DFT results

formula	case	method	remark	log10 of the uptake rate on hydroxylated SiGe over that on SiO2 (150 °C)	log10 of the uptake rate on hydroxylated SiGe over that on SiO2 (250 °C)	log10 of the uptake rate on hydroxylated SiGe over that on SiO2 (350 °C)
Si0.5Ge0.5(100), with OH on each dimer's Si and H on its Ge, on alternate sides of the row versus amorphous SiO2 with 4.1 OH per nm²	initial uptake of Mo(CO)6 with no inhibitor, precursor at 10 Pa	transition-state theory on HSE06-D3(BJ)//r2SCAN+rVV10 (no better than guessing on published processes)	r2SCAN+rVV10 missed its lab check on sticking probabilities; first steps on ideal surfaces, not a film's selectivity; one patch of a glass that a learned potential made; the slab has a lower form; this approach missed its lab check on selectivity	-4.4	-3.5	-2.9